formula & space group & functional & ⟨V_Bader⟩(K) [Å³] & ⟨V_Bader⟩(Sr) [Å³] & ⟨V_Bader⟩(Ti) [Å³] & ⟨V_Bader⟩(O) [Å³] \\
\hline
K2SrTiO4 & Pmn2_1, No. 31 & DFT (r2SCAN) & 21.1 & 20.2 & 8.7 & 20.4 \\